First-principles data

Calculations on a hafnium atom occupying a titanium lattice site (Hf_Ti) (6-fold site) in Ti2ScLiO6 [R3] (1 in 8) with DFT-PBEsol yield a substitution energy E_sub of -0.92 eV.
Calculations on a zinc atom occupying a nickel lattice site (Zn_Ni) in NiRh7 [Fm-3m] (1 in 4) with DFT-HSE06 yield an average DOS within approximately ±0.4 eV of the Fermi level of 0.756 states/eV per atom, a spin polarization near E_F of -10.58 %, a M_tot per cell of 9.318 μ_B and a largest on-site spin moment of 1.352 μ_B.
Calculations on AlSrBa2O [P4/mmm] with DFT-HSE06 yield a compression modulus of 35 GPa.
With DFT-PBEsol, we obtain for Ti3MnPd4 [P4/mmm] (remark: without LO-TO splitting) an ω_max(Γ) of 331 cm⁻¹.